Computed values

At the transition-state theory on RPBE//r2SCAN+rVV10 level, the etch step (*O)2Si(CH3)2 + HF(g) + NH3(g) → (*O)2SiF(CH3) + CH4(g) + NH3(g) (HF replacing CH3, with NH3 as the proton's relay) on amorphous SiO$_{2}$ surface bearing 4.1 Si-CH$_{3}$ groups per square nanometer (1.45 nm² slab cell, reaction at the Si with starting bonds of 1.64 and 1.65 Å to O and 1.84 and 1.85 Å to C, of which the 1.84 Å one is cleaved) (remark: r2SCAN+rVV10 missed its lab check on barriers; a higher saddle may lie on the way; may include the release of crowding strain; one patch of a glass that a learned potential made; one site of one small amorphous model) shows a log10 of the rate constant of crossing the barrier in s⁻¹ (from the adsorbed state, 25 °C) of -15.6, a log10 of the rate constant of crossing the barrier in s⁻¹ (from the adsorbed state, 250 °C) of -4.0 and a log10 of the rate constant of crossing the barrier in s⁻¹ (from the adsorbed state, 600 °C) of 2.1.
At the DFT-HSE06 level, a Zn dopant on an Y site in cubic Y$_{2}$O$_{3}$ in Ia$\bar{3}$ (charge +1, spin 1, on the Y site with 6 O at a mean 2.28 Å, about C2 symmetry, nucleus: Zn with 4 O at 2.00 to 2.17 Å, part of the defect, 2.8 Å from the atom with the most spin) (remark: a lower, rearranged state exists; the isotropic part lacks core polarization) shows an isotropic ⁶⁷Zn hyperfine coupling a of -12.1 MHz and an axial ⁶⁷Zn hyperfine coupling b (A∥ = a + 2b) of -0.32 MHz.